DFT results

## In-Ga-O in the amorphous phase (In:Ga at. ratio 1:5), Ga atom (with a share of the trapped electrons; neighbours O at 1.91, 1.92, 1.99 and 2.01 Å; nearest metal Ga at 2.80 Å; 1.83 Å from the defect) at an O vacancy holding one H (charge -1; as H on metal; the missing O was bonded to 4 Ga; nearest metals Ga at 1.4 Å, Ga at 1.8 Å, Ga at 2.3 Å, Ga at 2.5 Å and Ga at 3.3 Å)
LAK on r2SCAN geometries results
remark: such values missed their lab check; a learned potential made the glass; it may ionize in a larger cell; metals trap two of the electrons, and in HSE06 such forms are almost never as stable as charge +1
quadrupole interaction constant C_Q of the ⁷¹Ga nucleus: 18.3 MHz
asymmetry parameter η of the electric field gradient tensor: 0.55

## wurtzite GaN in P63mc, As on N's site next to Mn on Ga's site, charge +2, spin 1, about C3v symmetry, nucleus: Ga with 3 N at 1.92 Å and 1 As at 2.32 Å, 3.8 Å from the atom with the most spin, mean of 3 alike
PBEsol on HSE06 geometries results
remark: the isotropic part lacks core polarization
A_iso(⁶⁹Ga): 8.53 MHz
anisotropic part (A∥ − a_iso)/2 of the ⁶⁹Ga hyperfine interaction: 2.77 MHz

## MFM capacitor at V = 0 (film: Pca21 HfO2 (001), both electrodes: W (110)), 8 cation planes thick, bcc W strained to fit the film, abrupt single-domain model, polarization counted from cubic fluorite, with 1 O added for each outermost cation at its top interface, polarized toward the top interface
TASK on r2SCAN+rVV10 geometries results
remark: not checked against measurements
top-contact Schottky barrier for electrons minus that of the stoichiometric contact: -0.61 eV

## clean (111) surface of copper, surface Cu atom (bonded to H and 9 Cu, and to Si of the adsorbate; 0.1 Å above the adsorbate-free surface's top heavy atom; one of 2 alike) beside intact adsorbed SiH2(NHtBu)2, coverage 0.67 × 10¹⁴ cm⁻²
r2SCAN on r2SCAN+rVV10 geometries results
ground-state partial charge on Cu from Bader analysis: -0.01 e
q_Bader(Cu) with the core hole (hole charge included): 0.50 e
CLS_max − CLS_min for Cu 2p3/2 over like atoms (initial state): 0.05 eV